Simulation summary

alpha-cristobalite SiO$_{2}$ (101) surface carrying 4.9 × 10¹⁴ single silanols/cm², band of the rock of CH3 bonded to O (4 modes per cell) at the reacting site after the step O-H* + SiPh(OMe)3 → O-SiPh(OMe)2* + MeOH, 1.6 nm² surface cell; DFT-PBEsol (remark: not checked against measurements; the product may have lower forms; rough, from few k-points); in-plane infrared intensity I$_{x}$ + I$_{y}$ per cell 75 km/mol
hydrogen-terminated silicon (100)-(2×1) with one hydrogen atom at each end of every dimer, band of the Si-H stretch of SiH bonded to Ru and three Si (one mode per cell) at the reacting site after the step Si-H* + RuCp2 → Si-Ru(C5H5)* + CpH, 1.2 nm² surface cell; rev-vdW-DF2 (remark: not checked against measurements; the product may have lower forms); per-cell infrared absorption intensity for light polarized normal to the surface 12 km/mol